Cu2GaSiPS3 (Pmn21) by DFT-r2SCAN -> formation energy per atom -0.51 eV/atom
Co3Sc2Si (#194) by DFT-PBE -> volumetric mass density 6.00 g cm⁻³, formation energy with respect to competing phases -12 meV atom⁻¹, cohesive energy per atom 5.25 eV/atom, Fermi-level density of states 0.79 per eV per atom
MoCr3Mn2O8 (#166) by r2SCAN+U -> formation energy per atom -2.24 eV/atom
CoAcBr (#164) by r2SCAN+rVV10 (remark: the magnetic order is undecided) -> magnetic moment per atom 0.39 μ_B/atom
TcNiCa3O6 (#167) by DFT-r2SCAN (remark: the magnetic order is undecided) -> max. atomic moment 1.60 μB, volume magnetization μ_0M 0.09 T, ferromagnetic stabilization energy relative to the lowest competing magnetic order -29 meV per magnetic atom
Ta4Sc3La2N11 (#12) by DFT-PBE -> volumetric mass density 8.72 g cm⁻³, formation energy with respect to competing phases 1 meV atom⁻¹, cohesive energy per atom 7.02 eV/atom, Fermi-level density of states 0.14 per eV per atom
Zn2CuBa2Sb3 (#194) by DFT-HSE06 -> formation energy per atom -0.72 eV/atom
YLiSiO4 (#43) by DFT-r2SCAN -> magnetic moment per atom 0.00 μ_B/atom